Simulation summary

Calculations on Y on the Pt site in PtS (platinous sulfide) (space group P4<sub>2</sub>/mmc) (1 in 16) with HSE06 (remark: doubtful: it includes the strain energy of another functional's geometry) yield a substitution energy E<sub>sub</sub> of -2.1 eV.
With rVV10, we obtain for P on the Se site (site 2 of 3) in Pt<sub>5</sub>Se<sub>6</sub>Te<sub>4</sub> (space group P-1) (1 in 12) a substitution energy E<sub>sub</sub> of 0.3 eV.
Calculations on Co substituting for Sn in NiAs-type PtSn (space group P63/mmc) (1 in 16) with WC (remark: doubtful: it includes the strain energy of another functional's geometry) yield a substitution energy E<sub>sub</sub> of 2.5 eV.
Calculations on Sb substituting for Te in Y2Se2Te (space group Immm) (1 in 7) with vdW-DF-C09 (remark: doubtful: it includes the strain energy of another functional's geometry) yield a substitution energy E<sub>sub</sub> of 1.9 eV.
With r²SCAN, we obtain for Fe on the Cr site (site 2 of 2) in Cr<sub>3</sub>C<sub>2</sub> (trichromium dicarbide) (space group Cmcm) (1 in 18) a substitution energy E<sub>sub</sub> of 1.0 eV.
With PET-OMat-S (machine-learned potential), we obtain for Sb substituting for As in wurtzite GaAs (space group P63mc) (1 in 24) a substitution energy E<sub>sub</sub> of 0.6 eV.
With PET-OMat-S (machine-learned potential), we obtain for As on the Sn site (8-fold site) in La<sub>2</sub>Rh<sub>4</sub>AgSn<sub>3</sub> (space group C222) (1 in 9) a substitution energy E<sub>sub</sub> of -0.3 eV.
Calculations on Cu on the Ru site in Ru<sub>2</sub>GaB (space group C2/c) (1 in 12) with r²SCAN yield a substitution energy E<sub>sub</sub> of 1.3 eV.
Calculations on Zn on the Al site in YAlGe (space group I4/mmm) (1 in 10) with GGA-PBEsol yield a substitution energy E<sub>sub</sub> of 0.0 eV.
Calculations on Cd on the Al site in Pt<sub>4</sub>Pd<sub>3</sub>Al (space group C2/m) (1 in 4) with GGA-PBEsol yield a substitution energy E<sub>sub</sub> of 2.1 eV.
Calculations on Mn on the Ge site in ilmenite-type zinc metagermanate (1 in 8) with r²SCAN yield a substitution energy E<sub>sub</sub> of -0.7 eV.
Calculations on Bi on the Si site in Sc<sub>6</sub>PdSi<sub>2</sub> (space group P31m) (1 in 6) with PET-OMat-S (machine-learned potential) (remark: doubtful: the cells may differ in a second way, such as a distortion that only some of them made, so their differences needn't come from the stated change) yield a substitution energy E<sub>sub</sub> of 0.4 eV.
Calculations on Bi on the Si site (site 2 of 5) in Sn<sub>2</sub>Si<sub>5</sub> (space group C2/m) (1 in 30) with LDA (remark: doubtful: it includes the strain energy of another functional's geometry) yield a substitution energy E<sub>sub</sub> of 0.6 eV.
Calculations on P on the S site (site 3 of 4) in NbS<sub>2</sub> (niobium(IV) sulfide) (space group P-6m2) (1 in 24) with optPBE-vdW yield a substitution energy E<sub>sub</sub> of 1.9 eV.
Calculations on Rh on the Ir site (next to 6 Ga and 7 Ir) in Ir<sub>2</sub>Ga (space group P2/m) (1 in 16) with r²SCAN yield a substitution energy E<sub>sub</sub> of -0.5 eV.
With GGA-PBEsol, we obtain for P on the N site in ZnGaNO (space group Pca2<sub>1</sub>) (1 in 8) a substitution energy E<sub>sub</sub> of 1.6 eV.